Simulation summary

When AuScO2 (space group R-3m, no. 166) (temperature: 300) is calculated with r²SCAN, the lattice thermal conductivity along c at 300 K by the Boltzmann equation in r2SCAN is 22.25 W/(m K).